Ga6IrTeSe (P-62m)
functional: r2SCAN
ΔE vs. P-62c order: 1.222 meV atom⁻¹